{"formula": "the gas-phase reaction vtms → Si(CH2)(CH3)(CHCH2) + CH4", "case": "vtms: vinyltrimethylsilane, SiC5H12", "xc": "rev-vdW-DF2//PBE0-D3(BJ)", "remark": "not checked against measurements", "ΔH_rxn at 298 K [kJ mol⁻¹]": 185.0}
{"formula": "low quartz (SiO2)", "case": "C_Si–Li_i, charge +1, C2 symmetry, local vibrational mode: the highest of 3, in a phonon gap", "xc": "PBEsol at r²SCAN's lattice", "remark": "its lab check passed, but had no case like this", "ω_harm [cm⁻¹]": 974}
{"formula": "the gas-phase ligand exchange Ni(CH2CHCH2)Cp + Al(CH3)3 → Ni(CH3)Cp + Al(CH2CHCH2)(CH3)2", "xc": "collision-limit rate theory on ωB97M-V//ωB97X-D3(BJ)", "remark": "not checked against measurements; no saddle was found, and the real rate may be far lower; needs a change of spin, so may be far slower", "upper bound on log10(k_∞/cm³ molecule⁻¹ s⁻¹) on the triplet surface at 100 °C": -20.9, "upper bound on log10(k_∞/cm³ molecule⁻¹ s⁻¹) on the triplet surface at 200 °C": -18.0, "upper bound on log10(k_∞/cm³ molecule⁻¹ s⁻¹) on the triplet surface at 300 °C": -16.0, "upper bound on log10(k_∞/cm³ molecule⁻¹ s⁻¹) on the triplet surface at 400 °C": -14.7}
{"formula": "electron-impact ion-pair formation from gas-phase GaF(OH)2 giving Ga(OH)2⁺ and F⁻", "xc": "ωB97M-V//ωB97X-D3(BJ)", "remark": "not checked against measurements", "thermodynamic threshold (T = 0 K) [eV]": 9.74}
{"formula": "amorphous In-Zn oxide (In:Zn = 1:3)", "case": "O atom (of a hydroxyl; neighbours Zn at 2.02 Å (which has 4 O), In at 2.23 Å (6 O), In at 2.50 Å (6 O); H at 0.993 Å; 0.99 Å from the defect) at interstitial H (charge +1; as a hydroxyl; nearest metals Zn at 2.1 Å, Zn at 2.4 Å, In at 2.6 Å, In at 2.7 Å and Zn at 2.7 Å), 1 eV broadening, energy scale calibrated to ZnO's measured peak", "xc": "LAK with a full core hole on r²SCAN geometries", "remark": "such values missed their lab check; a learned potential made the glass; includes a lasting rearrangement of the glass", "O K-edge absorption threshold (taken at a cross-section of 0.25 Mb) [eV]": 533.06, "center of gravity of the O K-edge absorption from 528 to 548 eV [eV]": 539.43, "O K-edge NEXAFS peak position (1st of 4) [eV]": 535.1, "O K-edge XAS peak position (peak 2 of 4) [eV]": 537.3, "E_peak (O K-edge absorption, peak 3 of 4) [eV]": 539.9, "photon energy of the 4th of 4 absorption maxima at the oxygen K edge [eV]": 543.4}
{"formula": "an isolated pair of neutral Xe and Bi atoms", "case": "lowest electronic state found, classical scattering by the repulsive part of the potential, by centre-of-mass energy", "xc": "scalar-relativistic ωB97M-V", "remark": "not checked against measurements", "momentum-transfer cross section at 100 eV [Å²]": 6.66, "momentum-transfer cross section at 300 eV [Å²]": 4.21, "momentum-transfer cross section at 1000 eV [Å²]": 2.42, "momentum-transfer cross section at 3000 eV [Å²]": 1.34}
{"formula": "the aqueous conversion of [In(OH)(H2O)5]²⁺ (octahedral, singlet) to [In(OH)(H2O)4]²⁺ (trigonal bipyramidal, singlet)", "case": "balanced by liquid water", "xc": "PBE0-D3(BJ)/SMD//B3LYP-D4 with no outer waters", "remark": "not checked against measurements", "standard-state Gibbs free energy change (25 °C) [kJ mol⁻¹]": 22.7}
{"formula": "Ti(SH)4⁺ → SH⁺ + Ti(SH)3 (gas phase)", "xc": "ωB97M-V//ωB97X-D3(BJ)", "remark": "not checked against measurements; unsure, as CCSD(T) disagrees", "D(0 K) [eV]": 4.11}
{"formula": "gas-phase dissociative electron attachment e⁻ + ZnEt(SMe) → Zn(SMe)⁻ + C2H5", "xc": "B2GP-PLYP-D3(BJ)//ωB97X-D3(BJ)", "remark": "not checked against measurements", "thermodynamic threshold (T = 0 K) [eV]": 1.14}
{"formula": "beta-Si3N4", "case": "S_N, N site type: 3 × Si at mean 1.74 Å, spin polarization 0 μB at q = -1 and 1 μB at q = -2, metastable minimum used for q = -1", "xc": "r2SCAN", "remark": "it has rearranged away from the named sites; one charge is never the lowest (negative U); such barriers missed their lab check, and real ones can be far lower", "nonradiative electron capture barrier in the Marcus approximation, charge state -1 before capture [eV]": 0.01, "Marcus-theory energy barrier to hole capture, initial charge -2 [eV]": 1.29}
{"formula": "Ti substituting for Al at the Σ3 (112)[1-10] symmetric tilt grain boundary in CsCl-type NiAl", "case": "substituting on the most open Al site, one solute atom per 0.80 nm²", "xc": "r2SCAN", "remark": "not checked against measurements", "bulk-to-segregation-site energy difference for the solute, substitutional in bulk NiAl as reference (negative = exothermic segregation) [eV]": 0.05}
{"formula": "one Ni atom on free-standing monolayer h-BN with a single N vacancy", "case": "where it lands from below", "xc": "r²SCAN+rVV10", "remark": "this method missed its lab check", "Δz from the sheet mid-plane (positive upward) [Å]": -1.32}